DFT results

When a gold dopant on a magnesium site (site 1 of 2) in Mg2AlNbO6 in No. 146 (12.5% Au doping) is calculated with revPBE, the net spin moment of the cell is 1 μB and the largest spin moment on one atom is 0.420 μB.

When Hg substituting for In in YScInN3 in Imm2 (under -1% of biaxial strain in the (100) plane, 1 in 5) is calculated with r²SCAN+rVV10 (remark: doubtful), the net spin moment of the cell is 0.979 μB.

When a neutral aluminum vacancy (site 4 of 4) in InAl4Sb5 in No. 8 (30-atom simulation cell) is calculated with HSEsol (remark: doubtful), the net spin moment of the cell is 0.500 μB and the largest spin moment on one atom is 0.056 μB.

We ran PBEsol on a neutral H interstitial in Rb2BrI in P4/mmm (32-atom cell) and found that its net spin moment of the cell is 1 μB and its largest spin moment on one atom is 0.297 μB.

When a neutral In vacancy in LiInO2 in P4/nmm (under +1.5% of biaxial strain in the (001) plane (on the ordered crystal's own axes), 32-atom cell) is calculated with PBE+D3(BJ), the net spin moment of the cell is 2.999 μB and the largest spin moment on one atom is 0.821 μB.

We ran r²SCAN on a mercury dopant on an indium site (6-fold site) in InGaO3 in No. 8 (1 of 6 replaced) and found that its net spin moment of the cell is 1 μB and its largest spin moment on one atom is 0.225 μB.

When a neutral nitrogen vacancy (site 3 of 4) in Mg2GeSiN4 in No. 7 (32-atom simulation cell) is calculated with revPBE+D3(BJ), the net spin moment of the cell is 1 μB and the largest spin moment on one atom is 0.138 μB.

We ran PW91 on an iodine dopant on a selenium site in pyrite-type zinc diselenide in No. 205 (1 of 16 replaced) and found that its net spin moment of the cell is 1 μB and its largest spin moment on one atom is 0.472 μB.

We ran PBE+D3(BJ) on a neutral germanium vacancy (site 1 of 2) in Ge3Si3N8 in No. 5 (28-atom simulation cell) and found that its net spin moment of the cell is 4 μB and its largest spin moment on one atom is 0.468 μB.

We ran r²SCAN on a neutral scandium vacancy (site 2 of 2) in Sc2Zn2InGaO8 in No. 8 (28-atom simulation cell) and found that its net spin moment of the cell is 3 μB and its largest spin moment on one atom is 0.378 μB.

When Bi substituting for Te in zinc-blende CdTe in F-43m (1 in 16) is calculated with PBEsol (remark: doubtful), the net spin moment of the cell is 0.152 μB and the largest spin moment on one atom is 0.018 μB.

We ran MS2 on an iron dopant on a beryllium site in NaBeAs in No. 194 (1 of 8 replaced) and found that its net spin moment of the cell is 4 μB and its largest spin moment on one atom is 3.163 μB.